DFT results

DFT (r2SCAN) predicts that Sr6TaO8 (#225) has a phonon band center of 244 1/cm, a Debye temperature from the mean lattice vibrational frequency of 468 K, a largest gap in the vibrational density of states (VDOS) of 166 1/cm, a vibrational zero-point energy of 45.4 meV per atom and an isochoric specific heat capacity (298 K) of 0.390 J/g·K.